* HgZn2Cd2STe4 (space group P1), P1 order with 67% unlike pairs: DFT-HSE06 energy difference ΔE with respect to the C2 ordered configuration -0.296 meV per atom
* MgLi2SiS2Se2 (space group Pm), Pm order with 58% unlike pairs: DFT-PBEsol energy difference ΔE with respect to the C2 ordered configuration 2.818 meV per atom
* triclinic Ag₂HgGeSe₂Te₂ (space group P1, #1), P1 ordering, 50% unlike pairs: DFT-r2SCAN (remark: doubtful: it includes the strain energy of another functional's geometry) energy difference ΔE with respect to the C2 ordered configuration 60.95 meV per atom
* triclinic Zn₂Si₂PSb₂As (space group P1, #1), P1 ordering, 50% unlike pairs: DFT-PBEsol energy difference ΔE with respect to the C2 ordered configuration -2.899 meV per atom
* triclinic Cu₂CdSnS₂Se₂ (space group P1, #1), P1 ordering, 50% unlike pairs: DFT-PBEsol energy difference ΔE with respect to the C2 ordered configuration 13.69 meV per atom